crystal	case	theory	remark	ionisation energy minus that of the adsorbate-free film (taken from the bulk valence band edge, mean of both sides) [eV]
a free-standing (111) film of 5 cation layers cut from polar orthorhombic (Pca21) Hf0.5Zr0.5O2	polar axis c, Hf and Zr in alternate planes, with 4 HF taken up on each face per 45 Å² cell	one-shot HSE06 on r2SCAN+rVV10 orbitals and geometries	not checked against measurements; some molecules are loosely bound and turn easily; sensitive to the arrangement of H	0.33